{"formula": "F-43m AlP(110) on F-43m AgI(110)", "xc": "r2SCAN+rVV10", "ideal work of separation [J/m^2]": 0.482, "closest atomic contact across the interface [Å]": 2.49, "interfacial dipole energy [eV]": 0.0941}
{"formula": "AuPt/SiO2 gate stack", "xc": "r2SCAN", "remark": "a learned potential made the glass", "effective metal work function [eV]": 5.04, "metal work function after separation from the dielectric [eV]": 5.28, "work per unit area to separate the interface without relaxation [J/m^2]": 0.229}
{"formula": "rutile-type IrO2(100) grown on cubic LaRu2(110)", "xc": "r2SCAN+rVV10", "ideal work of separation [J/m^2]": 4.11, "closest atomic contact across the interface [Å]": 1.95, "contact potential V_c [eV]": 3.38}
{"formula": "cubic ZrRu(100) grown on tetragonal WSi2(001), coincidence cell 2", "xc": "r2SCAN+rVV10", "ideal work of separation [J/m^2]": 5.62, "closest atomic contact across the interface [Å]": 2.64, "contact potential V_c [eV]": -0.463}
{"formula": "B1 LiH(100) grown on orthorhombic Bi2TeO5(100)", "xc": "r2SCAN+rVV10 with HSE06 band edges", "VBM of LiH relative to Bi2TeO5 [eV]": 1.50, "CBM of LiH relative to Bi2TeO5 [eV]": 2.37}
{"formula": "Ce(001) bonded to ZrO2-terminated BaZrO3(001) (cubic perovskite structure)", "xc": "r2SCAN+rVV10", "remark": "this method failed a lab check: a work of adhesion's change between two substrates", "ideal work of separation [J/m^2]": 1.53, "W_adh (upper limit 2 × metal surface energy) [J/m^2]": 1.53, "equilibrium contact angle [deg]": 87.2}
{"formula": "tetragonal MgF2(100) grown on orthorhombic Sc2Se3(001)", "xc": "r2SCAN+rVV10 with HSE06 band edges", "VBM of MgF2 relative to Sc2Se3 [eV]": -6.49, "CBM of MgF2 relative to Sc2Se3 [eV]": 1.90}
{"formula": "cubic CuI(111)A grown on rhombohedral B(10-11)", "xc": "r2SCAN+rVV10 with HSE06 band edges", "VBM of CuI relative to B [eV]": -1.05, "CBM of CuI relative to B [eV]": -0.544}
{"formula": "Pm-3m Ti3AlN(100) on Fm-3m LiF(100)", "xc": "r2SCAN+rVV10", "closest atomic contact across the interface [Å]": 2.07, "interfacial dipole energy [eV]": 2.00}
{"formula": "hexagonal Ti(0001)/scheelite-type CaWO4(112) interface, coincidence cell 3", "xc": "r2SCAN+rVV10 with HSE06 band edges", "remark": "this method failed a lab check: a barrier's change between two metals on one substrate", "n-type Schottky barrier height [eV]": 0.779, "p-type Schottky barrier height [eV]": 4.80}
{"formula": "TeO3", "sg": "R32, no. 155", "case": "carriers: electrons", "xc": "HSE06", "minimum eigenvalue of the electron effective mass tensor at the HSE06 level [m₀]": 0.34, "HSE06 conduction-band effective mass in the heavy-mass direction [m₀]": 0.51, "assured electron DOS mass m_de calculated with the HSE06 hybrid functional [m₀]": 0.37, "HSE06 Fermi surface complexity factor for electrons": 1, "assured electron complexity factor (HSE06)": 1, "minimum same-k energy spacing from the lowest conduction band to the next near the conduction band minimum in HSE06 [eV]": 0.81}
{"formula": "B1 KF(100) grown on cubic ZrO2(110), coincidence cell 2", "xc": "r2SCAN+rVV10", "ideal work of separation [J/m^2]": 0.753, "closest atomic contact across the interface [Å]": 2.14, "interfacial dipole energy [eV]": -1.88}
{"formula": "monoclinic V2O5(001) grown on cubic CdTe(110)", "xc": "r2SCAN+rVV10", "ideal work of separation [J/m^2]": 0.424, "closest atomic contact across the interface [Å]": 2.34, "interfacial dipole energy [eV]": 1.71}
{"formula": "tetragonal ScVO4(100) grown on tetragonal XeF2(110)", "xc": "r2SCAN+rVV10 with HSE06 band edges", "VBM of ScVO4 relative to XeF2 [eV]": -0.0999, "CBM of ScVO4 relative to XeF2 [eV]": 0.160}
{"formula": "Sc2InO", "sg": "P6_3/mmc, no. 194", "xc": "r2SCAN", "first-step mass gain due to Mg uptake [%]": 16.5}
{"formula": "CdIn2GeN4", "sg": "Pmn2_1, no. 31", "xc": "r2SCAN", "incompressibility [GPa]": 150}
{"formula": "fcc Cu(100) grown on hexagonal NbN(10-10)", "xc": "r2SCAN+rVV10", "ideal work of separation [J/m^2]": 2.39, "closest atomic contact across the interface [Å]": 1.98, "contact potential V_c [eV]": -1.01}
{"formula": "Fm-3m CaF2(110) on R-3c LaAlO3(11-20), fit 2", "xc": "r2SCAN+rVV10", "ideal work of separation [J/m^2]": 1.04, "closest atomic contact across the interface [Å]": 2.27, "interfacial dipole energy [eV]": -1.57}
{"formula": "Si/Si0.21875Ge0.71875Sn0.0625 heterostructure, coherently strained to (001)-oriented Ge0.99Sn0.01", "xc": "HSE06 with spin–orbit coupling", "CBM of Si0.21875Ge0.71875Sn0.0625 relative to Si [eV]": 0.821, "VBM of Si relative to Si0.21875Ge0.71875Sn0.0625 [eV]": -0.409, "calculated bandgap of Si [eV]": 0.442, "calculated bandgap of Si0.21875Ge0.71875Sn0.0625 [eV]": 0.854}
{"formula": "monolayer ZrNCl on a Sc(0001) electrode", "xc": "r2SCAN+rVV10", "remark": "the sheet didn't stay whole", "energy per unit area to separate the interface into unrelaxed slabs [J/m^2]": 1.93, "interface distance d [Å]": 2.30, "WF of the contact [eV]": 3.68, "VL shift on addition of the two-dimensional layer [eV]": 0.602}
{"formula": "Fm-3m SrS(100) on R-3m CuGaO2(01-12)", "xc": "r2SCAN+rVV10 with HSE06 band edges", "VBM of SrS relative to CuGaO2 [eV]": -0.105, "CBM of SrS relative to CuGaO2 [eV]": 0.871}
{"formula": "TiIr5Si", "sg": "P4/mmm, no. 123", "case": "(001) facet, another cut", "xc": "r2SCAN", "γ_surf [J/m^2]": 2.40}
{"formula": "IrLu/ZrO2 gate stack", "xc": "r2SCAN with HSE06 band edges", "remark": "a learned potential made the glass; doubtful", "p-type Schottky barrier height [eV]": 4.26}
{"formula": "α-CaF2(110) grown on orthorhombic SiS2(010)", "xc": "r2SCAN+rVV10", "ideal work of separation [J/m^2]": 0.217, "closest atomic contact across the interface [Å]": 3.12, "interfacial dipole energy [eV]": -0.0145}